Simulation summary

Within DFT (PBEsol), a neutral Sc self-interstitial (Sc_i) in MgSc14Hf [#123] (32-atom cell) is found to have a density of states within about 0.4 eV of the Fermi energy of 1.517 states/eV per atom.
Mo3VS6Se2 [#156] was studied in optB86b-vdW, where its density of states within about 0.4 eV of the Fermi energy equals 0.184 states/eV per atom, its electron spin polarization in an energy window around EF equals -25.74 % and its largest local spin magnetic moment μ_spin equals 0.771 μ_B.